DFT results

D022 VPt₃(100) surface [I4/mmm, tetragonal], 3.8 Å film by LDA (remark: doubtful: it includes the strain energy of another functional's geometry) -> surface energy 2.67 J m-2
Nb₄InGaB₂ [P6̄m2, hexagonal], Ge replacing In, 1 in 4 by GGA-PBEsol -> energy of substitution -0.32 eV
PbO₂ [C2/m, monoclinic] by HISS -> computed smallest direct gap 1.512 eV
Mn2AlO6 [P-31m], (10-10) surface, 4.1 Å film by GGA-PBEsol -> density of states within about 0.2 eV of the Fermi energy 0.627 states/eV per atom, spin polarisation near the Fermi level 99.31 %, largest local spin magnetic moment μ_spin 1.285 μB
Mg3NiO4 [Cmmm], neutral Ni vacancy, 32-atom cell by r²SCAN -> average displacement of first-nearest-neighbor atoms away from the defect site 0.125 Å, maximum displacement of a host atom from its unrelaxed position 0.157 Å
ordered Sc₀.₆₂₅In₀.₃₇₅N [Pmmm, orthorhombic], neutral vacancy on the Sc sublattice (site 1 of 2), 32-atom cell, from the pure elements by AM05 (remark: doubtful: it includes the strain energy of another functional's geometry) -> formation enthalpy 9.19 eV
Bi₄As₂Se₃ [P3̄m1, trigonal], Si replacing As, 1 in 8 by optB88-vdW (remark: doubtful: it includes the strain energy of another functional's geometry) -> energy of substitution 1.36 eV
HfAuIn [I4/mmm], neutral In-on-Hf antisite, 30-atom cell by r²SCAN -> average displacement of first-nearest-neighbor atoms away from the defect site 0.005 Å, maximum displacement of a host atom from its unrelaxed position 0.079 Å
WCo4Al [P-3m1], (10-10) surface, 8.0 Å film by HISS -> electron work function 4.55 eV
MgAu₆Zn₅ [Immm, orthorhombic] by GGA-PBEsol -> formation energy -0.29 eV atom⁻¹
Ba₃Pt₃Ga [P1̄, triclinic], La replacing Ba (next to 2 Ga and 6 Pt), 1 in 12 by PET-MAD-S 1.6 (machine-learned potential) -> energy of substitution -0.52 eV
Ni₄Pt₄Cu [I4/mmm, tetragonal] by r²SCAN -> formation energy -0.06 eV atom⁻¹
Ca₆AuAg(100) surface [I4/mmm, tetragonal], 7.8 Å film by HSE (remark: doubtful: it includes the strain energy of another functional's geometry) -> surface energy 0.50 J m-2
Ag₆InAu [P4/mmm, tetragonal] by PET-OMat-S (machine-learned potential) -> mean atomic volume 18.4 Å3/atom
K₂CuP [Cmcm, orthorhombic], neutral vacancy on the P sublattice, 32-atom cell, from the pure elements by SevenNet-0+D3(BJ) (machine-learned potential) -> formation enthalpy 3.03 eV
xieite (FeCr₂O₄), neutral vacancy on the Fe sublattice, 42-atom cell by GGA-PBEsol (remark: doubtful: the moment doesn't fit the electron count, so bands are partly filled on this k-mesh) -> density of states within about 0.4 eV of the Fermi energy 0.377 states/eV per atom, spin polarisation near the Fermi level -13.70 %, total magnetization of the cell 3.328 μB, largest local spin magnetic moment μ_spin 3.461 μB
YHBrI [P6₃mc, hexagonal] by LDA -> computed smallest direct gap 3.177 eV
TiNi9Sb2 [P4/mmm], neutral Ti-on-Ni antisite (site 4 of 4), 48-atom cell by r²SCAN -> average displacement of first-nearest-neighbor atoms away from the defect site 0.052 Å, maximum displacement of a host atom from its unrelaxed position 0.161 Å
Ru₇Ir₃ [P6̄m2, hexagonal], Fe replacing Ru (site 4 of 4), 4.76% Fe by GGA-PBEsol (remark: doubtful) -> total magnetization of the cell 1.082 μB
Cd₈S₄SeTe₃ [Pm, monoclinic], O replacing S (site 2 of 4), 1 in 8 by GGA-PBEsol -> energy of substitution -0.10 eV
CoGa₂ [Fddd, orthorhombic], Fe replacing Co, 1 in 12 by r²SCAN -> energy of substitution -0.02 eV
NiBiTe(112̄0) surface [P3m1, trigonal], 8.0 Å film by HSE -> computed band gap Eg 0.00 eV
V₆IrNi [Pm3̄, cubic] by optPBE-vdW -> density of states within about 0.4 eV of the Fermi energy 1.046 states/eV per atom
Fe2Al3Si [Fd-3m], Ge substituting for Si, 1 in 4 by PET-OMat-S (machine-learned potential) -> energy of substitution 0.99 eV